HSE06+SOC run on Ag4TiSe4 in I-42m, tetragonal finished: intrinsic carrier conc. (T = 900 K) = 2.4e+15 per cm³